Compound, Space group, Method, Remark, Intrinsic S at 600 K [uV/K], Intrinsic S at 900 K [uV/K]
Hg₂GeSiP₄, "I4̄, No. 82", r2SCAN + spin-orbit coupling, "The undoped crystal's own electrons and holes change the coefficient by 10 μV/K or more up to 10¹⁸ per cm³ at 900 K, and the second set's often at heavier doping and lower temperature too. Those values hang on the gap, and on giving electrons and holes the same relaxation time. r2SCAN usually makes a gap too narrow. HSE06 gives these bands a gap of 1.43 eV", -437, -303
Ba₄BiSbO, "I4mm, No. 107", HSE06 + spin-orbit coupling, -, -8, -22